DFT results

Q: What does DFT-r2SCAN give for ordered Hf0.2Ti0.8Se2 (space group P-3m1) ((0001) plane strained biaxially by +1.6%) (remark: doubtful: the average over energy may be far from the value at the Fermi level itself, and can even change the other way)?
A: The density of states within about 0.4 eV of the Fermi level is 0.214 states/eV per atom.

Task: estimate the DFT-r2SCAN result for Na2PtI6 (space group Fm-3m) (remark: doubtful).
Answer: hole mass (harmonic mean over directions) 0.785 m_e

Task: estimate the RPBE result for In2GaAlO6 (space group R3) ((0001) plane strained biaxially by +1%).
Answer: mean electron effective mass 0.20 m_e

Task: estimate the HSE06+D3(BJ) result for La2MoN2O2 (space group P-6m2) (at 10 GPa).
Answer: largest spin moment on one atom 0.856 μB

Task: estimate the DFT (LDA) result for Ba2GaFeO4F2 (space group I4/mmm) (same cell size and shape as Ba2ScGaO4F2) (remark: doubtful).
Answer: density of states within about 0.2 eV of the Fermi level 0.278 states/eV per atom and spin polarisation near the Fermi level -61.92 %

Task: estimate the MACE-MPA-0 (machine-learned potential) result for Ti5Al2C3 MAX phase ((0001) plane strained biaxially by -1%).
Answer: volume 13.0 Å³/atom

Task: estimate the DFT-r2SCAN result for ScCu2 (space group I4/mmm).
Answer: formation energy -0.25 eV/atom

Q: What does MACE-MPA-0 (machine-learned potential) give for Cu2NiSe3 (space group P-6m2) (remark: without LO-TO splitting)?
A: The highest zone-center phonon frequency is 252 cm-1.

Q: What does PET-OMat-S+D3(BJ) (machine-learned potential) give for NbCl2Br2 (space group Cm)?
A: The bulk modulus is 14 GPa.

Q: What does PET-OMAD-S (machine-learned potential) give for Pb4HfZrSn2O12 (space group Amm2) (+1% biaxial strain parallel to (100), zero out-of-plane strain)?
A: The energy relative to the unstrained cell is 2.638 meV/atom and the mean in-plane stress, positive in tension is 2.933 GPa.

Q: What does DFT-PBE give for Bi2Mn2O3Se2 (space group I4/mmm) (uniaxially strained by +3% along [100]) (remark: not the ground state)?
A: The net magnetic moment is 1.00 μB/atom.

Task: estimate the PBE+D3(BJ) result for InTe (space group P63/mmc).
Answer: formation energy -0.27 eV/atom
Experiment gives InTe (I4/mcm) a formation enthalpy of -17.2 kcal/mol, or -0.373 eV/atom (298 K).

Q: What does DFT-r2SCAN give for CdS (space group P3m1)?
A: The mean electron effective mass is 0.15 m_e.
As measured, CdS (phase not stated) has an electron mass of 0.21 m_e (weighted average over directions).

Q: What does PBEsol+U give for Cu2InAlO4 (space group P2/m) (-2.4% biaxial strain parallel to (001), zero out-of-plane strain) (remark: doubtful)?
A: The hole mass (harmonic mean over directions) is 1.206 m_e.

Q: What does PET-OMAD-S (machine-learned potential) give for NbZrN2 (space group P-6m2)?
A: The volume is 11.0 Å³/atom.

Q: What does DFT-r2SCAN give for MgIn2N2F2 (space group F-43m)?
A: The computed band gap is 0.00 eV.

Q: What does WC give for Li2ZnSnS4 (space group I-42m) (remark: doubtful: it includes the strain energy of another functional's geometry)?
A: The energy relative to the I-4 structure is 9.71 meV/atom.

Task: estimate the DFT-PBEsol result for ordered GaP0.5Sb0.5 (space group P3m1).
Answer: lowest optical phonon at the zone centre (negative if imaginary) 47.82 cm⁻¹

Task: estimate the DFT-PBEsol result for anti-Ruddlesden-Popper Ca4Sb2O (space group I4/mmm) (-2% biaxial strain in the (001) plane).
Answer: energy relative to the unstrained cell 8.259 meV/atom and mean in-plane stress, positive in tension -2.687 GPa

Task: estimate the DFT-HSE06 result for Tl3SbS3 (space group R3m).
Answer: computed band gap 1.65 eV
Measurements on it find a band gap of 1.48 eV (direct).

Task: estimate the DFT-PBE result for a 2D slab of TiNbS4.
Answer: density of states within about 0.2 eV of the Fermi level 0.463 states/eV per atom and largest spin moment on one atom 0.390 μB

Task: estimate the PBE0@PBE result for GaBN2 (space group Pmm2).
Answer: computed smallest direct gap 4.109 eV

Task: estimate the MACE-MPA-0 (machine-learned potential) result for Ag5InBiO6 (space group P312) (remark: without LO-TO splitting).
Answer: highest zone-center phonon frequency 448 cm-1

Q: What does PET-OMAD-S (machine-learned potential) give for a sheet of TaWS4 (+1.5% uniaxial strain in its plane, at right angles to a shortest lattice vector)?
A: The energy relative to the unstrained cell is 2.128 meV/atom and the uniaxial stress, positive in tension is 1.514 N/m.